amorphous In-Ga-Zn oxide (In:Ga:Zn = 3:1:2), In atom (bonded to 5 O at 2.08 to 2.19 Å), defect-free, quenched sample 1 by LAK on r2SCAN geometries (remark: such values missed their lab check, which had only other elements; a learned potential made the glass) => nuclear quadrupole interaction constant C_Q(¹¹⁵In) 270 MHz
gaseous SiMeF, name: fluoro(methyl)silicon by ωB97X-D3(BJ) => ZPE 1.030 eV, lowest harmonic wavenumber ν̃_min 88 cm⁻¹, highest harmonic frequency 3143 cm⁻¹
appearance of Cl⁺ from gaseous CF2ClCF2Cl under electron impact (co-products: CF2ClCF2 + 2 e⁻), parent molecule: 1,2-dichlorotetrafluoroethane by ωB97M-V//ωB97X-D3(BJ) => thermochemical threshold at 0 K 16.60 eV
reaction NH3* + I* → NH2* + HI* on Si-terminated CoSi2(111) by rev-vdW-DF2 (remark: not checked against measurements) => reaction energy relative to isolated adsorbed species, without coadsorbate interactions 1.10 eV
amorphous Si3N4 with 4.3 NH2 and 4.3 NH per nm², reaction N-H* + Hf(NMe2)4 → N-Hf(NMe2)3* + HNMe2 (Hf(NMe2)4 = tetrakis(dimethylamido)hafnium) at a full inhibitor layer of butylamine (bound by BuNH2 → C4H11N*; 1.7 per nm²), 1.16 nm² cell, gas at 10 Pa by transition-state theory on r2SCAN+rVV10 (remark: not checked against measurements; its edge-sharing tetrahedra may be unusually reactive; one patch of a glass that a learned potential made; the reference layer relaxed to a lower form; the slab has a lower form; with estimated vibrations) => k_B T² d ln k/dT for the reaction from the adsorbed state at 250 °C 0.40 eV, log10 of the forward prefactor in s⁻¹ at 250 °C, with the adsorbed state as the initial state 13.1, log10 of the rate constant from the adsorbed state in s⁻¹ at 250 °C 9.2, log10 of the rate constant of the reverse reaction in s⁻¹ at 250 °C 7.2, decadic logarithm of the reaction probability per incident molecule at 250 °C -3.6
bare Cu(111) slab, O atom (bonded to C and Hf; one of 2 alike) of intact adsorbed Hf(OMe)4, adsorbate coverage of 1.14 per nm² by r2SCAN ΔSCF on r2SCAN+rVV10 geometries (remark: not checked against measurements) => initial-state part of the O 1s shift (relative to O bonded to C and Hf in gaseous Hf(OMe)4, after adding the adsorbate-free surface's work function) 0.91 eV
diamond cubic Si [Fd-3m], B on Si's site next to Zn on Si's site, in its lowest form at each charge by DD-r2SCAN (remark: the pair may not be bound) => V_rel (q = -2, E_F = VBM) -13.3 Å3, trace of the relaxation volume tensor for q = -2, E_F at the CBM -7.9 Å3, linear strain dependence of the formation energy under in-plane biaxial tension on (001), defect charge -2, Fermi level pinned at the valence band edge 104 meV/%, strain sensitivity of the defect formation energy under [110] uniaxial tensile stress, signed minimum over orientations (q = -2, Fermi level at VBM) 33 meV/%, upper limit over orientations of the formation energy vs. tensile strain slope, uniaxial stress along [110], charge -2, Fermi energy at the valence band edge 64 meV/%
gaseous LuBr, name: lutetium monobromide by binary-encounter-Bethe (BEB) theory on Hartree-Fock orbitals with an ωB97M-V threshold (remark: not checked against measurements; Hartree-Fock's electronic state may differ from DFT's) => k_iz (Maxwellian, T_e = 2 eV) 1.2e-15 m³/s, k_iz (Maxwellian, T_e = 3 eV) 6.1e-15 m³/s, k_iz (Maxwellian, T_e = 5 eV) 2.6e-14 m³/s, k_iz (Maxwellian, T_e = 10 eV) 9.3e-14 m³/s